Computed values

With r²SCAN+rVV10, we obtain for the band of the wag of CH2 bonded to C and N (mixed with the umbrella of CH3 bonded to C; 2 modes per cell) at the reacting site before the step O-H* + (O)2Hf(NEtMe)2* → (O)3Hf(NEtMe)* + HNEtMe (earlier: Hf(NEtMe)4 binds at O-H and loses NEtMe as HNEtMe, then the grafted group loses NEtMe as HNEtMe to another O-H) on OH-terminated amorphous SiO₂ (4.1 OH nm⁻²) (1.5 nm² cell) (remark: not checked against measurements; one small patch, and a learned potential made the glass) an absolute IR intensity A per cell (E-field perpendicular to the surface) of 1.3 km/mol.